Simulation summary

MgZn₂Se₃ in Cc, Al atom occupying a Mg lattice site by HSE06 → (+/0) defect level above the top of the valence band 2.75 eV, (+/0) defect level below the bottom of the conduction band 0.03 eV